Calculated properties

1. HfTiSnS6, neutral antisite Ti on the Hf sublattice (Ti_{Hf}) in a sheet, supercell of 36 atoms: HSE (remark: doubtful) VBM depth below vacuum 7.01 eV
2. IrCu, (100) film, about 11 Å thick ({111} on the underlying cubic axes), with Ag for the outermost Cu: GGA-PBEsol work function φ 5.31 eV
3. Mg$_{4}$ScSe$_{5}$ (magnesium scandium selenide) [I4/mmm]: GGA-PBEsol wavenumber of the lowest-lying optical phonon at the Brillouin zone centre (negative if imaginary) 53.50 cm⁻¹
4. Sc$_{2}$SbBi(010) surface [Pbcm], 7.2-Å-thick slab: v2-sregTM work function φ 4.63 eV
5. Zn3SSeTe [Imm2], (100) slab, 6.1 Å slab: r²SCAN mean nearest-neighbour (NN) spacing 2.390 Å, z$_{max}$ − z$_{min}$ of the slab's atomic positions 4.693 Å, closest atom–atom distance 2.297 Å
6. CuAl2-type Ta$_{2}$Ni [I4/mcm], Na-for-Ta substitution (Na$_{Ta}$), substituted fraction x = 1/16: r²SCAN lattice parameter a 6.183 Å, c 4.868 Å, average bond length at the dopant site (15 nearest neighbors) 3.009 Å, volume change per atom 0.319 %
7. NiAs-type ScTe [P63/mmc], Cd substituting for Sc, 1 in 24: HSE ΔE$_{sub}$ 1.88 eV
8. Fe$_{2}$B (diiron boride) [I4/mcm], Ni-for-Fe substitution (Ni$_{Fe}$), substituted fraction x = 1/16: GGA-PBEsol lattice parameter a 4.984 Å, c 4.161 Å, average bond length at the dopant site (15 nearest neighbors) 2.457 Å, volume change per atom 0.082 %
9. Y$_{2}$ScN$_{3}$ (yttrium scandium nitride) [P$\bar{3}$m1]: r²SCAN ΔE$_{f}$ -2.00 eV atom⁻¹
10. Zr$_{5}$N$_{5}$O$_{2}$ [C2/m], neutral Zr-site vacancy (V$_{Zr}$) (next to 5 N and 1 O), supercell size: 36 atoms, reference: pure elements: HSE (remark: doubtful: it includes the strain energy of another functional's geometry) energy of formation 6.91 eV
11. VB (vanadium monoboride) [Pnma]: r²SCAN density of electronic states g(E) within roughly 0.4 eV on either side of the Fermi level 0.279 states/eV per atom
12. CaRu$_{2}$Zn$_{2}$B (calcium ruthenium zinc boride) [P4/mmm], neutral Ru-site vacancy (V$_{Ru}$), 24 atoms/cell: HSE density of electronic states g(E) within roughly 0.4 eV on either side of the Fermi level 0.406 states/eV per atom